r2SCAN run on Nb₅Si₃B in P6₃/mcm, no. 193, neutral Nb vacancy, Wyckoff 4d, x = 1/3, y = 2/3, z = 0, niobium-rich growth finished: E_form = 2.17 eV
r2SCAN run on NiCu2Zn in P4/mmm, neutral Zn vacancy, Zn-rich finished: E_form = 1.92 eV
r2SCAN run on half-Heusler TiNiSn in F-43m, no. 216, neutral Ni vacancy, μ_Ni at the Ni-rich limit finished: E_form = 2.30 eV
r2SCAN run on Pb2ZrTiO6 in I4mm, neutral Pb vacancy, Pb-rich finished: E_form = 4.33 eV
r2SCAN run on TlCuPO₄ in C2/c, no. 15, neutral Cu vacancy, μ_Cu at the Cu-rich limit finished: E_form = 3.37 eV
r2SCAN run on Mn5ON4 in Immm, neutral Mn vacancy, site 4i at 0 0 0.39, Mn-rich finished: E_form = 1.28 eV
r²SCAN+rVV10 run on SiAsTe3 in R-3, neutral Si vacancy, Si-rich finished: E_form = 0.58 eV
r2SCAN run on La2W2O9 in P-1, neutral O vacancy, site 2i at 0.36 0.2 0.05, O-rich finished: E_form = 4.95 eV